We ran DFT-r2SCAN on the (101̄1) In6 Mo1 O12 surface in R3̄ (terminated by InO₂ over In, from the bulk band edges) and found that its ionization energy is 7.13 eV. When the (0001) surface of Rb3Au3Sb2 in R-3m (ending in half a plane of Rb over Sb, from the bulk band edges) is calculated with DFT-HSE06, the ionization energy is 3.10 eV.